[ωB97X-D3(BJ)] an intermediate of the gas-phase ligand exchange MoBr4 + BCl3 → MoBr3Cl + BBrCl2, triplet, with both the old and the new bonds: r_Mo–Br (bond cleaved in the reaction) = 2.45 Å, Mayer bond order (MBO) of the Mo–Br bond cleaved during the reaction = 0.87, r_B–Cl (bond cleaved in the reaction) = 1.86 Å, Mayer bond order (MBO) of the B–Cl bond cleaved during the reaction = 0.93, r(Mo–Cl) for the bond made in the reaction = 2.58 Å, MBO of the Mo–Cl bond that forms in the reaction = 0.47